Calculated properties

At the G0W0@ωB97X-D3(BJ)//ωB97X-D3(BJ) level, gaseous RhHCl2 (name: dichlorohydridorhodium) (remark: not checked against measurements; a ground state's spin is unsure) shows a binding energy of occupied level 1, counted from the highest, with levels of like energy grouped of 10.1 eV, a binding energy of occupied level 2, counted from the highest, with levels of like energy grouped of 10.7 eV, a binding energy of occupied level 3, counted from the highest, with levels of like energy grouped of 11.2 eV, a binding energy of occupied level 4, counted from the highest, with levels of like energy grouped of 11.3 eV, a binding energy of occupied level 5, counted from the highest, with levels of like energy grouped of 11.6 eV and a binding energy of occupied level 6, counted from the highest, with levels of like energy grouped of 12.3 eV. At the G0W0@ωB97X-D3(BJ)//ωB97X-D3(BJ) level, gaseous HfCl3(NH2) (name: amidotrichlorohafnium) (remark: not checked against measurements) shows a binding energy of occupied level 1, counted from the highest, with levels of like energy grouped of 10.7 eV, a binding energy of occupied level 2, counted from the highest, with levels of like energy grouped of 11.8 eV, a binding energy of occupied level 3, counted from the highest, with levels of like energy grouped of 12.2 eV, a binding energy of occupied level 4, counted from the highest, with levels of like energy grouped of 12.5 eV, a binding energy of occupied level 5, counted from the highest, with levels of like energy grouped of 12.7 eV and a binding energy of occupied level 6, counted from the highest, with levels of like energy grouped of 13.1 eV. According to G0W0@ωB97X-D3(BJ)//ωB97X-D3(BJ), gaseous YCl3(AsH3) (name: (arsine)trichloroyttrium) (remark: not checked against measurements) has a binding energy of occupied level 1, counted from the highest, with levels of like energy grouped of 11.2 eV, a binding energy of occupied level 2, counted from the highest, with levels of like energy grouped of 11.5 eV, a binding energy of occupied level 3, counted from the highest, with levels of like energy grouped of 12.1 eV, a binding energy of occupied level 4, counted from the highest, with levels of like energy grouped of 12.2 eV, a binding energy of occupied level 5, counted from the highest, with levels of like energy grouped of 12.7 eV and a binding energy of occupied level 6, counted from the highest, with levels of like energy grouped of 14.9 eV. At the G0W0@ωB97X-D3(BJ)//ωB97X-D3(BJ) level, gaseous SiH(OMe)2 (name: hydridodimethoxosilicon) (remark: not checked against measurements) shows a binding energy of occupied level 1, counted from the highest, with levels of like energy grouped of 8.0 eV, a binding energy of occupied level 2, counted from the highest, with levels of like energy grouped of 11.0 eV, a binding energy of occupied level 3, counted from the highest, with levels of like energy grouped of 11.3 eV, a binding energy of occupied level 4, counted from the highest, with levels of like energy grouped of 11.7 eV, a binding energy of occupied level 5, counted from the highest, with levels of like energy grouped of 12.0 eV and a binding energy of occupied level 6, counted from the highest, with levels of like energy grouped of 12.1 eV.